DFT results

compound	space group	functional	mean atomic volume [Å³/atom]
Ni3Pa(BO3)4	C2, No. 5	r²SCAN+U	9.9
Y2Fe2Ni15	R-3m, No. 166	r2SCAN	12.4
BaMgS2	P4/nmm, No. 129	r²SCAN+rVV10	25.4
C10H18O4Pb	P-1, No. 2	r²SCAN+rVV10	8.8